First-principles data

PBEsol+D3(BJ) gives GaNaTe2 in I-42d, no. 122 (constrained to the CuGaTe2 lattice) a hole effective mass (harmonic mean over directions) of 0.406 mₑ.
DFT (PBE) predicts that VZr$_2$CN$_2$ in #107 (cell parameters taken from HfZr$_2$CN$_2$) has a magnetic moment of 0.26 μB/atom.